H2 adsorbed on the (100) face of CoSi terminated by both cobalt and silicon and already bearing 13.7 silicon adatoms per square nanometer, in-plane cell area 1.17 nm² | rev-vdW-DF2 | H-H bond length of the adsorbed species: 0.75 Å
H2 adsorbed on the N(CH3)2-precovered Al-terminated RuAl(100) surface (3.7 N(CH3)2/nm²), in-plane cell area 1.07 nm² | rev-vdW-DF2 (remark: the layer rearranges into a lower form than its reference) | H-H bond length of the adsorbed species: 0.75 Å